cubic ordered Mg0.75Zn0.25O (Pm-3m, No. 221), Ag-on-Zn substitution, 1/4 substitution by PBEsol+D3(BJ)+U (remark: doubtful: the moment doesn't fit the electron count, so bands are partly filled on this k-mesh) => net spin moment of the cell 0.645 μB, largest spin moment on one atom 0.221 μB
trigonal Cs2CoNiCl6 (P-3m1, No. 164), neutral vacancy on the Cl sublattice, 30 atoms/cell by DFT (PBE) => net spin moment of the cell 14 μB, largest spin moment on one atom 2.483 μB
BiSbSeTe2, As-on-Se substitution in a sheet, 1/4 substitution by PW91 (remark: doubtful) => net spin moment of the cell 0.095 μB, largest spin moment on one atom 0.025 μB
trigonal Cd2PI (P3m1, No. 156), neutral vacancy on the Cd sublattice (4-fold site), 36 atoms/cell by DFT-LDA (remark: doubtful: the moment doesn't fit the electron count, so bands are partly filled on this k-mesh) => net spin moment of the cell 0.999 μB, largest spin moment on one atom 0.855 μB